Calculated properties

With ωB97X-D3(BJ), we obtain for gaseous Pt(CO)2(py) (name: dicarbonyl(pyridine)platinum) a center–ligand internuclear distance R(Pt–C) of 1.894 Å, an interatomic distance d(Pt-N) of 2.261 Å, an angle C-Pt-C of 127 degrees, a min ∠C-Pt-N of 116 degrees and a maximum C–Pt–N valence angle of 117 degrees.
Calculations on the recoil ejection of H2O from the surface of α-cristobalite SiO2(101) (4.9 F/nm²) with 1.2 HF/nm² added (single trajectory, 0.2623 eV kick to the whole H2O along the outward normal, not covalently bound, O 0.46 Å below the topmost atom, 1.63 nm² surface cell at 0 K) with r²SCAN molecular dynamics (remark: may be off, as the trajectory didn't conserve energy well) yield a peak force opposing H2O ejection of 0.09 eV/Å, an upward displacement of the H2O at maximum restoring force of 0.80 Å, an angle between the H2O velocity and the surface normal at the moment of escape of 4 degrees, a translational kinetic energy of H2O parallel to the surface at the moment of escape of 0.00 eV, a ro-vibrational KE of H2O upon detachment from the surface of 0.01 eV and a lattice kinetic energy as the departing H2O clears the slab of 0.11 eV.
With DD-r²SCAN, we obtain for the complex formed by a substitutional beryllium dopant and a substitutional magnesium dopant in cubic diamond (carbon) (ground-state configuration in each charge state) a lowest eigenvalue of the elastic dipole tensor in charge state 0 (positive for lattice expansion) of 23.2 eV, a second-largest principal component of the elastic dipole tensor for charge state 0 (positive if the defect expands the lattice) of 34.3 eV and a largest principal value of the elastic dipole tensor in charge state 0 (positive for lattice expansion) of 34.3 eV.
Calculations on the association complex formed by SiH3OCH3 and BH3 in the gas phase before they exchange ligands to yield SiH4 and BH2OCH3 (in the singlet electronic state) with ωB97X-D3(BJ) yield an entropy difference ΔS vs. free reactants (298 K, 1 bar) of -144.9 J/(mol K) and a Hirshfeld charge of the first reactant fragment of 0.31 e.
With HSE06 at r²SCAN's lattice, we obtain for the complex formed by chlorine replacing carbon and phosphorus replacing carbon in 4H-carborundum (4H polytype, charge 0, Cs symmetry, local vibrational mode: the highest of 3, mainly a stretch of Si-P, in a phonon gap) (remark: its lab check passed, but had no case like this) a harm. freq. of 682 cm⁻¹.
Calculations on heavily V-doped Si3Ge (P-4m2) with 6.25% substitution on the Ge sublattice (7.5×10²⁰ cm⁻³) (periodically doped ordered alloy, neutral impurities, r2SCAN cell parameters from before doping, excluding SOC) with TASK on r²SCAN geometries (remark: not checked against measurements; the valence band edge is ill-defined) yield an average energy of the spin-minority V d-derived level within the conduction band, referenced to the valence-band maximum of 1.76 eV, a lower edge of the minority-spin V d resonance in the conduction band relative to the valence band maximum of 0.74 eV, an upper edge of the minority-spin V d resonance in the conduction band relative to the VBM of 2.81 eV, an occupancy of the minority-spin V d level in the conduction band of 0.0 % and a fraction of the minority-spin V d conduction-band state localized on V of 42 %.
With RPBE on r²SCAN geometries, we obtain for dissolved Ir in AuAl2 (space group Fm-3m) (rich limits set by the pure elements or spontaneous vacancies, ignoring other compounds) (remark: the same calculation in r2SCAN missed its lab check) an Au-rich equilibrium activation enthalpy of diffusion via V_Al, with its most stable site as the zero of energy of 3.42 eV and an equilibrium activation energy for diffusion by the Al vacancy mechanism, relative to its most stable site (Al-rich limit) of 5.92 eV.
Calculations on initially bare MgO(100), after replacing 5.7 O per nm² by 2 Br each (1.41 nm² cell) with RPBE//r²SCAN+rVV10 (remark: a rebuilt layer, which a real surface needn't reach) yield an E_vac(modified) − E_vac(unmodified), each relative to the potential deep in the slab of 2.33 eV.
With ωB97M-V/C-PCM//B3LYP-D4, we obtain for SiH3-SiH3 as a silicon cluster model, Si-Si bond oxidized by Br2(aq) (concerted oxidation with 3 additional explicit waters, etchant concentration 1 mol L⁻¹) (remark: this method missed its lab check; the change with temperature is unreliable) a log10 of the Eyring rate constant per bond (s⁻¹) at 80 °C and 1 M etchant of -1.7.
Calculations on gaseous CoCp(vtms) (name: (cyclopentadienyl)(vinyltrimethylsilane)cobalt) with binary-encounter-Bethe (BEB) theory on Hartree-Fock orbitals with an ωB97M-V threshold (remark: not checked against measurements) yield a total electron-impact ionization cross section at 50 eV of 27.5 Å², a total electron-impact ionization cross section at 70 eV of 29.5 Å², a total electron-impact ionization cross section at 100 eV of 29.1 Å², a total electron-impact ionization cross section at 200 eV of 23.6 Å², a total electron-impact ionization cross section at 500 eV of 14.2 Å² and a total electron-impact ionization cross section at 1000 eV of 8.72 Å².
With HSE06, we obtain for silver replacing gallium in ZB gallium monoarsenide (ground-state configuration in each charge state) a lowest eigenvalue of the elastic dipole tensor in charge state 0 (positive for lattice expansion) of 0.2 eV, a second-largest principal component of the elastic dipole tensor for charge state 0 (positive if the defect expands the lattice) of 0.2 eV and a largest principal value of the elastic dipole tensor in charge state 0 (positive for lattice expansion) of 7.4 eV.
Calculations on the recoil ejection of O from the surface of bare hexagonal La2O3(0001) (10.56 eV O recoil perpendicular to and away from the surface, outermost site, 3 O–La surface bonds, cell area 1.20 nm², 0 K, one run) with r²SCAN molecular dynamics yield a normal kinetic energy of the O atom at 48.08 fs of 2.04 eV and a normal kinetic energy of the O atom at 57.44 fs of 1.77 eV.
With r2SCAN, we obtain for Si-rich a-SiN:H (13% H) containing one added Ca atom (charge state +2, averaged over the lowest-energy site in each cell) (remark: this method missed its lab check; the glass is a bond-switching model) a dNN of Ca of 2.30 Å.
Calculations on CoH(PF3)3(ads) → Co(PF3)3(ads) + H(ads) on the Co(0001) surface with rev-vdW-DF2 (remark: this method puts whole depositions too far uphill; a bond is so stretched that an adsorbate may be little more than its pieces; a ligand is bound by another atom than usual) yield a reaction energy with each species adsorbed separately of -0.24 eV.
Calculations on a polar tetragonal (P4mm) PbZr0.5Ti0.5O3(001) slab between the (001) faces of two short-circuited vanadium electrodes (17 cation planes thick, ending in (Zr,Ti)O2, ordered alloy, bcc V strained to fit the film, abrupt single-domain model) with r²SCAN+rVV10 (remark: not checked against measurements; the electrode is strained by up to 5.3%; carriers spilled into the film in r2SCAN+rVV10, so barriers and fields reflect a pinned band edge, not the interface) yield an out-of-plane internal field E_int in the film (positive if parallel to the polarization) of -0.7 MV/cm.
Calculations on the bilayer of MoSSe (Se-Mo-S from the bottom) over MoSSe (S-Mo-Se from the bottom) along the sliding path from AbA BcB to AbA CaC (with +4% biaxial strain applied, stacking notation starts at the bottom, capitals mark anions) with rev-vdW-DF2 (remark: not checked against measurements) yield a cell parameter a (kept at the isolated-layer value, including the applied strain) of 3.357 Å, a change in the electrostatic potential rise from the vacuum below to the vacuum above of 111.7 mV, a switchable vertical polarization in 2D (half the absolute difference in areal dipole density between the two states) of 0.494 pC/m, a C11 (2D, monolayer) of 93.6 N/m and a C12 (2D, monolayer) of 22.1 N/m.